Relaxed structures from a DFT study of In at the coincidence interface of Cu(111) with N-terminated wurtzite AlN(000-1)

They can include metastable forms and reference structures, such as a clean host or a free molecule. Learned potentials proposed many of the starting structures, and made any amorphous part.

A periodic cell (Al36Cu87InN36), relaxed in r2SCAN with the first 31 atoms held:
160
Lattice="8.849 2.1896 0 -6.3207 6.5687 0 0 0 24.7168" pbc="T T T"
N 1.268 1.197 20.802
N 4.221 1.946 20.802
N 7.165 2.668 20.793
N -0.849 3.388 20.788
N 2.096 4.128 20.802
N 5.052 4.867 20.788
N -2.939 5.585 20.788
N -0.002 6.317 20.793
N 2.95 7.044 20.793
Al 0.83 2.898 21.421
Al 3.788 3.657 21.421
Al -4.21 4.382 21.43
Al 6.73 4.368 21.43
Al -1.256 5.09 21.43
Al 1.677 5.837 21.444
Al -3.354 7.285 21.421
Al -0.411 8.023 21.444
Al 2.526 8.738 21.444
Cu -1.247 3.169 23.728
Cu 5.062 5.321 23.728
Cu -2.551 5.35 23.728
Cu -0.003 0.985 23.821
Cu 6.315 3.136 23.768
Cu 0.018 5.347 23.768
Cu 2.548 5.335 23.821
Cu -5.069 5.356 23.768
Cu -1.281 7.52 23.821
Cu 1.264 7.533 23.75
Cu 2.514 0.971 23.884
Cu 3.793 3.137 23.884
Cu 1.278 3.162 23.884
Cu -3.799 4.61 1.115
Cu -1.265 4.623 1.113
Cu 6.33 4.612 1.111
Cu -0.007 2.431 1.163
Cu 2.531 2.427 1.206
Cu 5.073 2.417 1.176
Cu 7.586 2.417 1.153
Cu 1.267 4.631 1.179
Cu 3.803 4.621 1.167
Cu -5.069 6.798 1.177
Cu -2.528 6.795 1.165
Cu 0.009 6.806 1.154
Cu 2.525 6.809 1.157
Cu -1.27 1.694 3.195
Cu 1.261 1.699 3.218
Cu 3.8 1.694 3.218
Cu 6.326 1.691 3.212
Cu -2.529 3.885 3.176
Cu -0.008 3.886 3.201
Cu 2.53 3.896 3.226
Cu 5.062 3.893 3.202
Cu -3.789 6.07 3.204
Cu -1.26 6.069 3.2
Cu 1.266 6.077 3.218
Cu 3.795 6.082 3.209
Cu 2.528 8.263 3.216
Cu 0.005 0.976 5.255
Cu 2.527 0.974 5.26
Cu -1.269 3.154 5.254
Cu 1.267 3.172 5.268
Cu 3.8 3.162 5.264
Cu 6.321 3.159 5.257
Cu -2.533 5.343 5.26
Cu 0 5.344 5.262
Cu -5.055 5.353 5.277
Cu 2.532 5.357 5.282
Cu 5.06 5.351 5.268
Cu -1.263 7.534 5.259
Cu 1.268 7.538 5.265
Cu 0.022 2.441 7.303
Cu 2.531 2.441 7.313
Cu 5.065 2.428 7.316
Cu 7.615 2.442 7.287
Cu -3.805 4.606 7.339
Cu -1.277 4.604 7.3
Cu 1.255 4.638 7.346
Cu 3.79 4.606 7.325
Cu 6.326 4.61 7.321
Cu -5.044 6.813 7.323
Cu -2.545 6.816 7.301
Cu -0.001 6.813 7.303
Cu 2.518 6.81 7.338
Cu 6.431 1.761 9.317
Cu -1.292 6.049 9.284
Cu -1.209 1.719 9.35
Cu 1.289 1.689 9.396
Cu 3.793 1.736 9.371
Cu -2.554 3.866 9.418
Cu -0.033 3.901 9.39
Cu 2.484 3.89 9.404
Cu 5.086 3.898 9.404
Cu -3.79 6.027 9.412
Cu 3.731 6.033 9.388
Cu 2.586 8.269 9.383
Cu 1.212 6.108 9.454
Cu 2.587 0.888 11.404
Cu -0.021 0.969 11.407
Cu 1.091 3.132 11.407
Cu 3.808 3.329 11.406
Cu -3.995 4.432 11.399
Cu 6.516 4.519 11.388
Cu -1.324 4.75 11.381
Cu 2.37 5.303 11.439
In -1.047 7.494 11.4
Cu 1.672 7.536 11.509
N 2.479 8.742 13.202
N 0.843 2.907 13.321
N 3.796 3.618 13.327
N -4.197 4.375 13.311
N 6.726 4.357 13.295
N -1.247 5.095 13.287
N 1.721 5.844 13.252
N -3.379 7.286 13.316
N -0.459 7.962 13.38
Al 1.244 1.191 13.86
Al 7.13 2.661 13.853
Al -0.852 3.379 13.852
Al 2.113 4.121 13.88
Al 5.047 4.855 13.861
Al -2.934 5.584 13.862
Al 0.036 6.256 13.906
Al 2.98 7.06 13.856
Al 4.172 1.935 13.953
N 1.25 1.192 15.772
N 4.202 1.93 15.83
N 7.152 2.654 15.766
N -0.849 3.385 15.773
N 2.105 4.125 15.787
N 5.048 4.852 15.782
N -2.941 5.586 15.781
N 0.013 6.295 15.797
N 2.949 7.052 15.767
Al 0.836 2.903 16.371
Al 3.789 3.643 16.396
Al 6.734 4.361 16.369
Al -1.264 5.084 16.382
Al 1.699 5.827 16.391
Al 4.638 6.56 16.367
Al -3.387 7.275 16.392
Al -0.422 8.003 16.385
Al 2.515 8.745 16.382
N 0.842 2.904 18.283
N 3.788 3.64 18.299
N 6.737 4.363 18.278
N -1.262 5.092 18.286
N 1.69 5.828 18.291
N 4.634 6.561 18.277
N -3.376 7.285 18.296
N -0.422 8.012 18.288
N 2.523 8.746 18.285
Al 1.259 1.202 18.892
Al 4.214 1.934 18.889
Al 7.159 2.663 18.888
Al -0.847 3.387 18.879
Al 2.102 4.124 18.893
Al 5.055 4.86 18.88
Al -2.947 5.581 18.882
Al 0.002 6.31 18.887
Al 2.952 7.046 18.888

A slab (Al36Cu88InN36, net moment 4.8 μB), relaxed in r2SCAN with the first 31 atoms held:
161
Lattice="8.849 2.1896 0 -6.3207 6.5687 0 0 0 35.87" pbc="T T F"
N 1.267 1.196 14.029
N 4.219 1.945 14.029
N 7.164 2.667 14.021
N -0.851 3.387 14.015
N 2.095 4.127 14.029
N 5.051 4.865 14.015
N -2.94 5.584 14.015
N -0.003 6.316 14.021
N 2.949 7.043 14.021
Al 0.829 2.896 14.648
Al 3.787 3.656 14.648
Al -3.355 7.284 14.648
Al -4.211 4.38 14.658
Al 6.729 4.367 14.658
Al -1.257 5.089 14.658
Al 1.676 5.836 14.672
Al -0.412 8.021 14.672
Al 2.525 8.737 14.672
Cu -0.004 0.984 17.049
Cu 6.314 3.134 16.995
Cu -1.249 3.168 16.955
Cu -2.552 5.348 16.955
Cu 0.017 5.346 16.995
Cu 2.546 5.334 17.049
Cu 5.061 5.319 16.955
Cu -5.071 5.355 16.995
Cu -1.282 7.519 17.049
Cu 1.263 7.531 16.978
Cu 2.513 0.97 17.111
Cu 3.792 3.136 17.111
Cu 1.276 3.161 17.111
In 3.333 5.306 4.921
N 5.914 1.465 6.496
N 3.778 3.727 6.488
N 1.771 5.812 6.487
N 4.587 6.513 6.473
N 0.859 2.925 6.561
N 2.956 0.731 6.683
N -1.254 5.105 6.683
N -2.106 2.195 6.765
N -6.307 6.562 6.765
Al 4.271 2.006 6.94
Al 0.07 6.371 6.939
Al -3.005 5.533 7.015
Al 1.256 1.291 7.094
Al 7.118 2.624 7.081
Al -0.76 3.384 7.093
Al 2.074 4.096 7.127
Al 5.033 4.871 7.169
Al 2.963 7.022 7.169
N 1.264 1.198 9.033
N 4.201 1.952 8.953
N 7.167 2.67 9.026
N -0.851 3.396 9.032
N 2.11 4.13 9.047
N -2.959 5.578 8.968
N 0.015 6.303 8.951
N 5.051 4.86 9.06
N 2.952 7.042 9.059
Al -0.435 8.006 9.527
Al 0.843 2.909 9.594
Al 3.785 3.628 9.608
Al -4.209 4.377 9.624
Al 6.744 4.367 9.61
Al -1.259 5.111 9.559
Al 1.673 5.824 9.606
Al -3.359 7.294 9.563
Al 2.526 8.753 9.614
N 0.84 2.906 11.52
N 3.79 3.636 11.526
N -4.211 4.377 11.526
N 6.738 4.367 11.522
N -1.264 5.102 11.493
N 1.681 5.83 11.523
N -3.365 7.288 11.5
N -0.427 8.013 11.482
N 2.526 8.749 11.526
Al 1.268 1.203 12.101
Al 4.219 1.933 12.099
Al 7.154 2.659 12.095
Al -0.847 3.397 12.09
Al 2.101 4.126 12.104
Al 5.055 4.857 12.1
Al -2.941 5.59 12.097
Al -0.006 6.319 12.094
Al 2.946 7.047 12.106
Cu -0.01 2.425 19.12
Cu 5.067 2.408 19.133
Cu 7.58 2.41 19.109
Cu -3.804 4.604 19.063
Cu -1.268 4.617 19.063
Cu 1.263 4.625 19.133
Cu 3.798 4.611 19.121
Cu 6.325 4.603 19.063
Cu -5.076 6.792 19.132
Cu -2.534 6.789 19.121
Cu 0.004 6.8 19.11
Cu 2.519 6.803 19.11
Cu 2.525 2.419 19.165
Cu -2.537 3.872 21.125
Cu -1.28 1.678 21.159
Cu 1.249 1.681 21.188
Cu 3.79 1.677 21.189
Cu 6.318 1.677 21.183
Cu -0.013 3.877 21.164
Cu 2.522 3.88 21.189
Cu 5.054 3.874 21.165
Cu -3.802 6.055 21.164
Cu -1.265 6.056 21.16
Cu 1.258 6.068 21.183
Cu 3.785 6.07 21.16
Cu 2.515 8.249 21.182
Cu -0.019 0.948 23.242
Cu 2.512 0.947 23.24
Cu -1.28 3.14 23.21
Cu 1.253 3.147 23.239
Cu 3.787 3.138 23.239
Cu 6.31 3.135 23.24
Cu -5.073 5.332 23.242
Cu -2.537 5.326 23.211
Cu -0.007 5.333 23.242
Cu 2.52 5.339 23.242
Cu 5.047 5.334 23.211
Cu -1.269 7.513 23.242
Cu 1.253 7.519 23.258
Cu -0.016 2.407 25.276
Cu 2.514 2.405 25.297
Cu 5.051 2.397 25.312
Cu 7.573 2.393 25.327
Cu -3.803 4.598 25.273
Cu -1.277 4.59 25.272
Cu 1.252 4.607 25.313
Cu 3.781 4.596 25.277
Cu 6.302 4.596 25.271
Cu -5.082 6.779 25.314
Cu -2.545 6.78 25.28
Cu -0.006 6.792 25.33
Cu 2.502 6.789 25.329
Cu -1.301 1.672 27.309
Cu 1.231 1.676 27.338
Cu 3.783 1.651 27.339
Cu -0.018 3.849 27.345
Cu -2.542 3.859 27.328
Cu 2.529 3.876 27.338
Cu 5.035 3.871 27.345
Cu -1.269 6.027 27.315
Cu 3.79 6.07 27.311
Cu -3.795 6.05 27.353
Cu 6.299 1.703 27.454
Cu 1.225 6.029 27.458
Cu 2.545 8.23 27.457
Cu 2.435 0.934 29.336
Cu -0.149 1.118 29.327
Cu 3.831 3.074 29.335
Cu 1.276 3.212 29.335
Cu -3.828 4.571 29.308
Cu -1.268 4.604 29.308
Cu 6.326 4.562 29.308
Cu 2.727 5.355 29.328
Cu -1.359 7.311 29.328
Cu 1.247 7.516 29.381

A slab (Al36Cu87InN36, net moment 4.8 μB), relaxed in r2SCAN with the first 31 atoms held:
160
Lattice="8.849 2.1896 0 -6.3207 6.5687 0 0 0 35.87" pbc="T T F"
N 1.267 1.196 14.029
N 4.219 1.945 14.029
N 7.164 2.667 14.021
N -0.851 3.387 14.015
N 2.095 4.127 14.029
N 5.051 4.865 14.015
N -2.94 5.584 14.015
N -0.003 6.316 14.021
N 2.949 7.043 14.021
Al 0.829 2.896 14.648
Al 3.787 3.656 14.648
Al -3.355 7.284 14.648
Al -4.211 4.38 14.658
Al 6.729 4.367 14.658
Al -1.257 5.089 14.658
Al 1.676 5.836 14.672
Al -0.412 8.021 14.672
Al 2.525 8.737 14.672
Cu -0.004 0.984 17.049
Cu 6.314 3.134 16.995
Cu -1.249 3.168 16.955
Cu -2.552 5.348 16.955
Cu 0.017 5.346 16.995
Cu 2.546 5.334 17.049
Cu 5.061 5.319 16.955
Cu -5.071 5.355 16.995
Cu -1.282 7.519 17.049
Cu 1.263 7.531 16.978
Cu 2.513 0.97 17.111
Cu 3.792 3.136 17.111
Cu 1.276 3.161 17.111
In 3.333 5.306 4.921
N 5.914 1.465 6.495
N 3.779 3.727 6.488
N 1.772 5.813 6.487
N 4.587 6.513 6.473
N 0.859 2.926 6.56
N 2.956 0.731 6.683
N -1.253 5.105 6.683
N -2.105 2.195 6.765
N -6.306 6.562 6.765
Al 4.272 2.006 6.94
Al 0.07 6.372 6.939
Al -3.005 5.534 7.015
Al 1.256 1.291 7.094
Al 7.118 2.624 7.081
Al -0.759 3.385 7.092
Al 2.075 4.096 7.127
Al 5.033 4.871 7.169
Al 2.963 7.023 7.169
N 1.265 1.199 9.033
N 4.201 1.952 8.953
N 7.168 2.67 9.026
N -0.851 3.396 9.032
N 2.11 4.13 9.047
N -2.959 5.578 8.968
N 0.015 6.303 8.951
N 5.051 4.86 9.06
N 2.952 7.043 9.059
Al -0.435 8.006 9.527
Al 0.843 2.909 9.594
Al 3.785 3.628 9.608
Al -4.209 4.377 9.624
Al 6.745 4.367 9.611
Al -1.259 5.111 9.559
Al 1.673 5.824 9.606
Al -3.359 7.294 9.563
Al 2.526 8.753 9.614
N 0.84 2.906 11.52
N 3.79 3.636 11.526
N -4.211 4.377 11.527
N 6.738 4.367 11.523
N -1.264 5.102 11.493
N 1.681 5.83 11.523
N -3.365 7.288 11.5
N -0.427 8.013 11.482
N 2.526 8.749 11.526
Al 1.268 1.203 12.101
Al 4.219 1.933 12.099
Al 7.155 2.659 12.094
Al -0.847 3.397 12.091
Al 2.101 4.125 12.105
Al 5.055 4.857 12.1
Al -2.941 5.59 12.097
Al -0.006 6.319 12.094
Al 2.946 7.047 12.106
Cu -0.01 2.425 19.119
Cu 5.068 2.41 19.132
Cu 7.581 2.412 19.112
Cu -3.803 4.604 19.066
Cu -1.268 4.618 19.067
Cu 1.262 4.626 19.131
Cu 3.799 4.613 19.119
Cu 6.327 4.605 19.064
Cu -5.075 6.791 19.133
Cu -2.534 6.789 19.119
Cu 0.003 6.801 19.109
Cu 2.52 6.803 19.11
Cu 2.525 2.419 19.161
Cu -2.536 3.874 21.135
Cu -1.276 1.683 21.163
Cu 1.252 1.681 21.185
Cu 3.791 1.681 21.184
Cu 6.317 1.68 21.182
Cu -0.014 3.877 21.163
Cu 2.521 3.884 21.181
Cu 5.056 3.879 21.164
Cu -3.798 6.055 21.167
Cu -1.267 6.059 21.162
Cu 1.256 6.071 21.181
Cu 3.786 6.071 21.163
Cu 2.517 8.25 21.184
Cu 2.518 0.947 23.235
Cu -0.012 0.953 23.243
Cu -1.274 3.145 23.227
Cu 1.253 3.145 23.232
Cu 3.785 3.146 23.226
Cu 6.313 3.143 23.231
Cu -5.067 5.333 23.246
Cu -2.537 5.323 23.232
Cu -0.015 5.331 23.237
Cu 2.517 5.34 23.236
Cu 5.049 5.338 23.224
Cu -1.274 7.516 23.239
Cu 1.252 7.524 23.253
Cu -0.01 2.414 25.294
Cu 2.518 2.406 25.283
Cu 5.045 2.409 25.284
Cu 7.579 2.416 25.308
Cu -3.807 4.595 25.309
Cu -1.279 4.595 25.317
Cu 1.243 4.602 25.29
Cu 3.776 4.604 25.279
Cu 6.315 4.602 25.282
Cu -5.064 6.78 25.311
Cu -2.545 6.771 25.294
Cu -0.022 6.78 25.305
Cu 2.506 6.786 25.314
Cu 1.238 1.665 27.33
Cu 3.781 1.653 27.313
Cu 6.322 1.666 27.323
Cu 2.506 3.875 27.311
Cu 5.054 3.869 27.31
Cu -1.276 1.721 27.369
Cu -2.534 3.873 27.379
Cu -0.033 3.877 27.38
Cu -3.788 6.019 27.418
Cu -1.293 6.03 27.401
Cu 1.211 6.037 27.387
Cu 3.777 6.085 27.359
Cu 2.545 8.226 27.375
Cu -0.005 0.961 29.325
Cu 2.532 1.011 29.318
Cu 1.302 3.115 29.312
Cu 6.316 3.133 29.344
Cu 2.5 5.314 29.314
Cu 4.999 5.255 29.285
Cu 1.248 7.54 29.326
Cu -1.279 7.594 29.312
Cu 3.782 3.15 29.386

A slab (Al36Cu88N36, net moment 5.9 μB), relaxed in r2SCAN with the first 31 atoms held:
160
Lattice="8.849 2.1896 0 -6.3207 6.5687 0 0 0 35.87" pbc="T T F"
N 1.267 1.196 14.029
N 4.219 1.945 14.029
N 7.164 2.667 14.021
N -0.851 3.387 14.015
N 2.095 4.127 14.029
N 5.051 4.865 14.015
N -2.94 5.584 14.015
N -0.003 6.316 14.021
N 2.949 7.043 14.021
Al 0.829 2.896 14.648
Al 3.787 3.656 14.648
Al -3.355 7.284 14.648
Al -4.211 4.38 14.658
Al 6.729 4.367 14.658
Al -1.257 5.089 14.658
Al 1.676 5.836 14.672
Al -0.412 8.021 14.672
Al 2.525 8.737 14.672
Cu -0.004 0.984 17.049
Cu 6.314 3.134 16.995
Cu -1.249 3.168 16.955
Cu -2.552 5.348 16.955
Cu 0.017 5.346 16.995
Cu 2.546 5.334 17.049
Cu 5.061 5.319 16.955
Cu -5.071 5.355 16.995
Cu -1.282 7.519 17.049
Cu 1.263 7.531 16.978
Cu 2.513 0.97 17.111
Cu 3.792 3.136 17.111
Cu 1.276 3.161 17.111
N 0.842 2.909 6.502
N 4.634 6.559 6.502
N -0.423 8.018 6.501
N 3.791 3.639 6.729
N 6.741 4.369 6.729
N -1.265 5.098 6.729
N 1.684 5.828 6.728
N -3.372 7.288 6.729
N 2.527 8.748 6.728
Al 1.244 1.284 7.069
Al 4.29 1.914 7.068
Al 7.104 2.61 7.066
Al -0.767 3.373 7.067
Al 2.047 4.07 7.069
Al 5.036 4.933 7.067
Al -3.008 5.53 7.067
Al -0.02 6.393 7.066
Al 3.025 7.023 7.066
N 1.265 1.201 9.017
N 4.208 1.938 9.017
N 7.166 2.669 9.015
N -0.848 3.396 9.016
N 2.109 4.129 9.017
N 5.055 4.851 9.016
N -2.947 5.59 9.016
N 0.001 6.31 9.015
N 2.943 7.047 9.015
Al 0.842 2.908 9.585
Al 3.79 3.639 9.596
Al 6.74 4.368 9.592
Al -1.264 5.098 9.592
Al 1.685 5.829 9.594
Al 4.634 6.56 9.58
Al -3.372 7.289 9.596
Al -0.423 8.018 9.583
Al 2.527 8.748 9.594
N 0.842 2.907 11.512
N 3.789 3.64 11.519
N 6.738 4.367 11.511
N -1.262 5.097 11.512
N 1.685 5.829 11.515
N 4.634 6.562 11.505
N -3.37 7.29 11.519
N -0.423 8.017 11.508
N 2.526 8.748 11.515
Al 1.263 1.203 12.104
Al 4.216 1.938 12.104
Al 7.161 2.665 12.099
Al -0.847 3.392 12.094
Al 2.102 4.127 12.104
Al 5.054 4.86 12.094
Al -2.947 5.584 12.094
Al 0 6.315 12.099
Al 2.949 7.046 12.099
Cu -0.013 2.422 19.118
Cu 5.066 2.409 19.133
Cu 7.579 2.409 19.111
Cu -3.805 4.602 19.066
Cu -1.27 4.616 19.065
Cu 1.26 4.624 19.132
Cu 3.796 4.611 19.12
Cu 6.324 4.603 19.066
Cu -5.077 6.789 19.132
Cu -2.536 6.788 19.118
Cu 0.002 6.8 19.11
Cu 2.518 6.801 19.109
Cu 2.523 2.417 19.16
Cu -2.538 3.871 21.134
Cu -1.28 1.679 21.163
Cu 1.248 1.678 21.183
Cu 3.787 1.679 21.184
Cu 6.314 1.678 21.182
Cu -0.019 3.873 21.162
Cu 2.516 3.879 21.184
Cu 5.051 3.877 21.167
Cu -3.801 6.052 21.166
Cu -1.272 6.056 21.161
Cu 1.253 6.067 21.18
Cu 3.783 6.067 21.164
Cu 2.514 8.246 21.183
Cu -0.017 0.947 23.241
Cu 2.512 0.943 23.234
Cu -1.282 3.137 23.228
Cu 1.245 3.138 23.232
Cu 3.778 3.142 23.229
Cu 6.306 3.139 23.237
Cu -5.068 5.328 23.247
Cu -2.543 5.32 23.23
Cu -0.02 5.326 23.232
Cu 2.514 5.336 23.235
Cu 5.046 5.335 23.228
Cu -1.28 7.514 23.238
Cu 1.248 7.518 23.25
Cu -0.021 2.403 25.298
Cu 2.507 2.4 25.285
Cu 5.033 2.405 25.291
Cu 7.572 2.409 25.306
Cu -3.806 4.592 25.316
Cu -1.287 4.588 25.305
Cu 1.237 4.593 25.284
Cu 3.771 4.6 25.281
Cu 6.306 4.598 25.296
Cu -5.069 6.777 25.312
Cu -2.553 6.77 25.295
Cu -0.03 6.777 25.296
Cu 2.509 6.786 25.308
Cu 3.77 1.647 27.327
Cu 1.23 1.662 27.341
Cu 6.307 1.667 27.323
Cu 2.506 3.859 27.312
Cu 5.041 3.863 27.324
Cu 1.248 6.052 27.331
Cu -1.293 1.699 27.377
Cu -2.54 3.867 27.404
Cu -0.05 3.854 27.367
Cu -3.805 6.02 27.422
Cu -1.318 6.023 27.377
Cu 3.779 6.077 27.368
Cu 2.536 8.227 27.385
Cu -0.03 0.951 29.335
Cu 2.499 1.021 29.332
Cu 1.243 3.14 29.346
Cu 4.98 5.234 29.304
Cu 2.491 5.299 29.344
Cu 0.029 5.356 29.324
Cu -1.294 7.516 29.343
Cu 3.769 3.12 29.386
Cu 6.289 3.1 29.353
Cu 1.225 7.523 29.357

A slab (Al36Cu87InN36, net moment 5.9 μB), relaxed in r2SCAN with the first 31 atoms held:
160
Lattice="8.849 2.1896 0 -6.3207 6.5687 0 0 0 35.87" pbc="T T F"
N 1.267 1.196 14.029
N 4.219 1.945 14.029
N 7.164 2.667 14.021
N -0.851 3.387 14.015
N 2.095 4.127 14.029
N 5.051 4.865 14.015
N -2.94 5.584 14.015
N -0.003 6.316 14.021
N 2.949 7.043 14.021
Al 0.829 2.896 14.648
Al 3.787 3.656 14.648
Al -3.355 7.284 14.648
Al -4.211 4.38 14.658
Al 6.729 4.367 14.658
Al -1.257 5.089 14.658
Al 1.676 5.836 14.672
Al -0.412 8.021 14.672
Al 2.525 8.737 14.672
Cu -0.004 0.984 17.049
Cu 6.314 3.134 16.995
Cu -1.249 3.168 16.955
Cu -2.552 5.348 16.955
Cu 0.017 5.346 16.995
Cu 2.546 5.334 17.049
Cu 5.061 5.319 16.955
Cu -5.071 5.355 16.995
Cu -1.282 7.519 17.049
Cu 1.263 7.531 16.978
Cu 2.513 0.97 17.111
Cu 3.792 3.136 17.111
Cu 1.276 3.161 17.111
N 0.842 2.909 6.502
N 4.634 6.559 6.502
N -0.423 8.018 6.501
N 3.791 3.639 6.729
N 6.741 4.369 6.729
N -1.265 5.098 6.729
N 1.684 5.828 6.728
N -3.372 7.289 6.729
N 2.527 8.748 6.728
Al 1.244 1.284 7.069
Al 4.29 1.914 7.068
Al 7.104 2.61 7.066
Al -0.767 3.373 7.067
Al 2.048 4.07 7.069
Al 5.036 4.933 7.067
Al -3.008 5.53 7.067
Al -0.02 6.393 7.066
Al 3.025 7.023 7.066
N 1.265 1.201 9.017
N 4.208 1.938 9.017
N 7.166 2.669 9.015
N -0.848 3.396 9.016
N 2.109 4.129 9.018
N 5.055 4.851 9.016
N -2.947 5.59 9.016
N 0.001 6.311 9.015
N 2.943 7.047 9.015
Al 0.842 2.908 9.585
Al 3.79 3.639 9.596
Al 6.74 4.368 9.592
Al -1.264 5.098 9.592
Al 1.685 5.829 9.594
Al 4.634 6.56 9.58
Al -3.372 7.289 9.596
Al -0.423 8.018 9.583
Al 2.527 8.748 9.594
N 0.842 2.907 11.512
N 3.789 3.64 11.519
N 6.738 4.367 11.512
N -1.262 5.097 11.512
N 1.685 5.829 11.515
N 4.634 6.562 11.505
N -3.37 7.29 11.519
N -0.423 8.017 11.508
N 2.526 8.749 11.515
Al 1.263 1.203 12.104
Al 4.216 1.938 12.104
Al 7.161 2.665 12.1
Al -0.847 3.392 12.094
Al 2.102 4.127 12.104
Al 5.054 4.86 12.094
Al -2.947 5.584 12.094
Al 0 6.315 12.099
Al 2.949 7.046 12.099
Cu -0.012 2.424 19.117
Cu 5.066 2.408 19.135
Cu 7.58 2.409 19.111
Cu -3.806 4.605 19.063
Cu -1.269 4.617 19.061
Cu 1.262 4.626 19.132
Cu 3.797 4.612 19.121
Cu 6.324 4.602 19.061
Cu -5.077 6.793 19.134
Cu -2.536 6.788 19.121
Cu 0.002 6.801 19.11
Cu 2.517 6.804 19.111
Cu 2.524 2.42 19.166
Cu -2.538 3.874 21.119
Cu -1.279 1.679 21.158
Cu 1.249 1.684 21.189
Cu 3.788 1.679 21.188
Cu 6.318 1.679 21.184
Cu -0.014 3.876 21.159
Cu 2.521 3.887 21.191
Cu 5.054 3.877 21.164
Cu -3.804 6.058 21.168
Cu -1.266 6.058 21.157
Cu 1.257 6.069 21.183
Cu 3.783 6.074 21.164
Cu 2.517 8.25 21.187
Cu -0.018 0.949 23.244
Cu 2.511 0.952 23.247
Cu -1.283 3.136 23.203
Cu 1.252 3.149 23.242
Cu 3.781 3.146 23.236
Cu 6.307 3.139 23.236
Cu -2.535 5.327 23.207
Cu -0.007 5.323 23.23
Cu 5.045 5.342 23.206
Cu -1.271 7.516 23.235
Cu -5.076 5.336 23.258
Cu 2.514 5.349 23.256
Cu 1.256 7.518 23.259
Cu -0.028 2.403 25.279
Cu 2.511 2.413 25.306
Cu 5.038 2.405 25.295
Cu 7.567 2.39 25.312
Cu -3.791 4.616 25.273
Cu -1.27 4.567 25.265
Cu 1.261 4.607 25.33
Cu 3.79 4.624 25.276
Cu 6.289 4.6 25.271
Cu -0.004 6.75 25.29
Cu -5.093 6.788 25.328
Cu -2.53 6.776 25.278
Cu 2.49 6.806 25.378
Cu -1.37 1.634 27.309
Cu 3.777 1.629 27.331
Cu 6.28 1.559 27.309
Cu 1.203 1.712 27.348
Cu -2.531 3.861 27.335
Cu 2.603 3.911 27.328
Cu -1.227 5.952 27.309
Cu -3.817 6.125 27.334
Cu 3.825 6.183 27.319
Cu 0.038 3.823 27.352
Cu 5.023 3.852 27.363
Cu 1.3 6.014 27.6
Cu 2.486 8.291 27.59
Cu 3.552 5.113 29.348
Cu 2.201 1.003 29.375
Cu -0.285 1.925 29.395
Cu 4.004 2.783 29.439
Cu 1.525 3.502 29.371
Cu -1.081 4.398 29.366
Cu 6.048 4.748 29.423
Cu -3.511 4.947 29.357
Cu -1.754 6.924 29.389
In 6.684 2.17 29.802
